DFT results

compound, theory, remark, defect segregation energy with respect to bulk NiAl (negative = bound) [eV]
vacancy-mediated diffusion of substitutional Cu paired with a vacancy on the Ni sublattice along the Σ3 (111)[11̄0] symmetric tilt boundary of CsCl-type NiAl, DFT (PBEsol), not checked against measurements, -0.40